{"formula": "Ni2FeS4", "sg": "Fd-3m", "xc": "r2SCAN meta-GGA", "remark": "metallic, and in good metals electrons carry most of the heat", "bulk/shear modulus ratio": 2.36, "vl [km/s]": 5.57, "shear-wave speed cs [km/s]": 2.90, "average speed of sound [km/s]": 3.25, "Debye temp. [K]": 384, "minimum lattice thermal conductivity κ_min [W/m-K]": 1.0}
{"formula": "Na3O3SV", "sg": "R3c, #161", "xc": "r2SCAN meta-GGA", "bulk/shear modulus ratio": 2.17, "vl [km/s]": 4.95, "shear-wave speed cs [km/s]": 2.64, "average speed of sound [km/s]": 2.95, "Debye temp. [K]": 350, "minimum lattice thermal conductivity κ_min [W/m-K]": 0.90}
{"formula": "CoCrFe2P2", "sg": "Pmc2_1, #26", "xc": "r2SCAN meta-GGA", "bulk/shear modulus ratio": 1.55, "vl [km/s]": 6.39, "shear-wave speed cs [km/s]": 3.76, "average speed of sound [km/s]": 4.17, "Debye temp. [K]": 552, "minimum lattice thermal conductivity κ_min [W/m-K]": 1.5}
{"formula": "IrLaO6Sb", "sg": "P312, #149", "xc": "r2SCAN meta-GGA", "bulk/shear modulus ratio": 2.78, "vl [km/s]": 5.47, "shear-wave speed cs [km/s]": 2.70, "average speed of sound [km/s]": 3.03, "Debye temp. [K]": 374, "minimum lattice thermal conductivity κ_min [W/m-K]": 1.0}